Computed values

## NiV11O18 (P1)
r2SCAN results
G: 74 GPa
elastic modulus: 199 GPa

## GdInSe2 (R-3m)
r2SCAN results
G: 23 GPa
elastic modulus: 57 GPa

## Sr2Mg2Cd15 (R-3m)
r2SCAN results
G: 23 GPa
elastic modulus: 60 GPa

## LiLa3Ti4O12 (Cm)
r²SCAN+rVV10 results
G: 89 GPa
elastic modulus: 230 GPa

## PrCoSb2 (P4/nmm)
r2SCAN results
G: 40 GPa
elastic modulus: 102 GPa

## patronite vanadium tetrasulphide (C2/c)
r²SCAN+rVV10 results
G: 11 GPa
elastic modulus: 29 GPa

## Mn3FeS6 (P1)
r2SCAN results
G: 21 GPa
elastic modulus: 58 GPa

## Os2Al3 (I4/mmm)
r2SCAN results
G: 131 GPa
elastic modulus: 328 GPa